Calculations on PdNi7 [Fm-3m] with r2SCAN yield a Pd local moment of 0.30 Bohr magnetons.
With r2SCAN+rVV10, we obtain for BiCdSb [P-1] a d_NN(Cd–Sb) of 2.82 angstrom and a d_NN(Cd–Bi) of 2.94 angstrom.
Calculations on C13H9CdNO4 [C2/c] with r2SCAN+rVV10 yield a hull distance of 181 meV atom⁻¹, an atomization energy per atom of 5.27 eV atom⁻¹ and a density of 1.95 g/cc.
Calculations on C11H11N5O4 [P-1] with r2SCAN+rVV10 shifted to the HSE06 gap yield a principal refractive index at 589 nm (40° from a) of 1.54, a refractive index at 589 nm in a direction 26° from the b axis of 1.95 and a n (λ = 589 nm, E at 36° to c) of 2.18.
Calculations on In4Ir2Zr5 [Pbam] with r2SCAN yield an average Zr Bader charge of 1.33 e, an average Ir Bader charge of -2.06 e and an average In Bader charge of -0.63 e.
With r2SCAN, we obtain for Ru6Sr4O18F [I23] a maximum sphere-projected spin moment of 0.86 Bohr magnetons.
Calculations on VCo2Se4 [Cm] with r2SCAN yield a μ_0M_s of 0.29 T and a spin polarization of the density of states at the Fermi level of 100 %.
With r2SCAN+rVV10, we obtain for C9H20LiN3O2S [P-1] a m_h* at 4° from [110] of 6.6 mₑ and a m_h* at 4° from [1−10] of 20 mₑ.
Calculations on V3InC [Cmcm] with r2SCAN yield an E_f of -0.3 eV atom⁻¹.
With r2SCAN, we obtain for NbTi2Sc [P4/mmm] a worst-axis ρ_0λ of 14.6 ×10⁻¹⁶ Ω m².
Calculations on Hf6C [P-31m] with r2SCAN yield a plasma frequency of 2.30 eV, an rms band velocity at the Fermi level of 2.78 ×10⁵ m/s, a figure of merit ρ_0λ of 27.6 ×10⁻¹⁶ Ω m², a lowest plasma frequency ω_p of 2.04 eV, a maximum Drude plasma frequency of 2.74 eV and a product of bulk resistivity and mean free path (ρ_0λ) along the optimal axis of 21.3 ×10⁻¹⁶ Ω m².
Calculations on NpLaBr6 [P-6] with r2SCAN+U yield a Np local moment of 3.85 Bohr magnetons.